Calculated properties

When Zr on Hf's site next to a vacancy of O in monoclinic HfO2 [P21/c] (on the O site with 3 Hf neighbours at a mean 2.08 Å, net spin 0 μB at charge +2 and 1 μB at charge +1) is calculated with hybrid DFT (HSE06) (remark: the host also self-traps holes; such values missed their lab check), the emission linewidth at 0 K for hole capture by the +1 charge state is 0.52 eV.
We ran DD-r²SCAN on Ni_i in 4H-SiC (net spin 2 μB at charge +2 and 1 μB at charge +1, in a metastable form at charge +1) (remark: such values missed their lab check) and found that its emission bandwidth at 0 K for electron capture by a center of charge +2 is 0.33 eV.